Computed values

At the DFT-PBE level, L12 Pt<sub>3</sub>Ga (at the lattice parameters of Pt<sub>3</sub>Al) shows an elastic stiffness constant C<sub>44</sub> of 102.6 GPa, a VRH Poisson's ratio of 0.339, a polycrystalline longitudinal sound velocity of 4.392 km s⁻¹, an aggregate shear-wave velocity V<sub>S</sub> of 2.165 km s⁻¹ and a Debye temperature from elastic wave velocities of 293.1 K.